DFT results

Compound  Space group  Case  Method  Result
TaCuS3  Pnma  -  r2SCAN+rVV10  lattice thermal conductivity in its best direction at 300 K by the Boltzmann equation in r2SCAN 16.90 W/(m K)
La3Au3Sb4  I-43d  -  r2SCAN+rVV10  lattice thermal conductivity in its best direction at 300 K by the Boltzmann equation in r2SCAN 1.60 W/(m K)
lutetium(III) telluride  Fddd  -  r²SCAN  lattice thermal conductivity in its best direction at 300 K by the Boltzmann equation in r2SCAN 2.52 W/(m K); rise in the lattice thermal conductivity in r2SCAN at 300 K with one isotope of each element 0.45 %
double perovskite BiLuSr2O6  -  -  r²SCAN  lattice thermal conductivity in its best direction at 300 K by the Boltzmann equation in r2SCAN 3.98 W/(m K)
Sc2GeTe4  C2/m  temperature: 300  r²SCAN  lattice thermal conductivity in its best direction at 300 K by the Boltzmann equation in r2SCAN 1.28 W/(m K); mean lattice thermal conductivity with one isotope of each element at 300 K by the Boltzmann equation in r2SCAN 0.96 W/(m K); share of the heat-carrying phonons' scattering that is by four-phonon collisions at 300 K by the Boltzmann equation in r2SCAN 20.0 %; free path beyond which half of the heat is carried at 300 K by the Boltzmann equation in r2SCAN 10.3 nm; lattice thermal conductivity along a at 300 K by the Boltzmann equation in r2SCAN 0.68 W/(m K); lattice thermal conductivity along b at 300 K by the Boltzmann equation in r2SCAN 1.28 W/(m K)
Ga2MgSiN4  Pmn2_1  temperature: 300, grain: 20  r²SCAN  lattice thermal conductivity in its best direction at 300 K by the Boltzmann equation in r2SCAN 78.96 W/(m K); mean lattice thermal conductivity with one isotope of each element at 300 K by the Boltzmann equation in r2SCAN 77.83 W/(m K); share of the heat-carrying phonons' scattering that is by four-phonon collisions at 300 K by the Boltzmann equation in r2SCAN 1.9 %; free path beyond which half of the heat is carried at 300 K by the Boltzmann equation in r2SCAN 431.9 nm; lattice thermal conductivity along a at 300 K by the Boltzmann equation in r2SCAN 78.96 W/(m K); lattice thermal conductivity along b at 300 K by the Boltzmann equation in r2SCAN 69.15 W/(m K)
Sc2OSe2  C2/m  -  r²SCAN  lattice thermal conductivity in its best direction at 300 K by the Boltzmann equation in r2SCAN 10.72 W/(m K)
RbYTe2O6  Pnma  -  r²SCAN  lattice thermal conductivity in its best direction at 300 K by the Boltzmann equation in r2SCAN 1.88 W/(m K)
CuYTe2  P2/m  -  r2SCAN+rVV10  lattice thermal conductivity in its best direction at 300 K by the Boltzmann equation in r2SCAN 3.00 W/(m K)
zinc rhodium oxide  Fd-3m  -  r²SCAN  lattice thermal conductivity in its best direction at 300 K by the Boltzmann equation in r2SCAN 52.39 W/(m K); rise in the lattice thermal conductivity in r2SCAN at 300 K with one isotope of each element 4.16 %
magnesium aluminum oxide  P2_1/m  -  r²SCAN  lattice thermal conductivity in its best direction at 300 K by the Boltzmann equation in r2SCAN 11.12 W/(m K)
ZnBa2TeO6  Fm-3m  -  r²SCAN  lattice thermal conductivity in its best direction at 300 K by the Boltzmann equation in r2SCAN 4.44 W/(m K)